DFT results

4H-SiC (P63mc), Rh(Si), 4H polytype, Si(h) site, q = +1, no phonon-carrier scattering, defect concentration 1×10²⁰ cm⁻³, T = 300 K, RTA by HSE06 (partly with r2SCAN force constants) + T-matrix and Boltzmann transport (remark: the same calculation in r2SCAN missed its lab check on dopants that give free carriers; the defect's scattering is probably a little low; from a small supercell, whose images affect the defect strongly) => vibrational frequency below which modes carry 50% of the phonon heat flux 2.6 THz, phonon MFP at 50% thermal conductivity accumulation 1300 nm